copper zinc aluminum selenide Cu2ZnAlSe4 in #121, germanium incorporated on the aluminum sublattice, 1 in every 4 substituted | r2SCAN | substitutional energy: 1.50 eV
NaCu2CaYS4 in P-42m | PBEsol | ΔEf: -1.03 eV/atom
vacancy-ordered double perovskite potassium hexachlorotitanate | HSE12s | calculated widest band gap in the vicinity of the Fermi level: 3.624 eV | calculated electronic gap between occupied and empty levels: 3.624 eV
HfTiMoNi intermetallic in #99, neutral titanium-site vacancy, 32-atom supercell | optPBE-vdW | DOS within ~0.4 eV of EF: 0.918 states/eV per atom
gallium (Ga), (010) surface slab, ~12 Å thick, outermost Ga replaced by Al | vdW-DF-cx (remark: doubtful) | DOS within ~0.2 eV of EF: 0.406 states/eV per atom
Sc3Au2Zn4 intermetallic in #12 | BLYP (remark: doubtful: it includes the strain energy of another functional's geometry) | ΔEf: -0.54 eV/atom
NiAs-type niobium monosulfide, tellurium incorporated on the sulfur sublattice, 1 in every 18 substituted | PET-MAD-S 1.6 (machine-learned potential) | substitutional energy: 2.29 eV
Ti3Ga intermetallic, (111) surface slab, ~9 Å thick, outermost Ga replaced by Zn | r2SCAN | magnetic moment: 0.16 μ_B/atom
Ti3Cu4 intermetallic in #139, scandium incorporated on the titanium sublattice (10-fold site), 1 in every 15 substituted | HSE06 | DOS within ~0.4 eV of EF: 0.333 states/eV per atom | spin polarisation of the electronic states near the Fermi level: -3.71 % | total magnetization of the cell: 2.383 μB | largest atomic spin magnetic moment: 0.533 μB
titanium niobium nitride Ti3NbN4 in #221 | PBEsol | DOS within ~0.4 eV of EF: 0.433 states/eV per atom
NbAu intermetallic in #67 | rVV10 | DOS within ~0.2 eV of EF: 0.660 states/eV per atom | mean Fermi velocity ⟨vF⟩: 5.079 10⁵ m/s
Ag3Cu7 intermetallic in #47, (110) facet, 6.1 Å thick film | HSE06 (remark: doubtful) | DOS within ~0.2 eV of EF: 0.325 states/eV per atom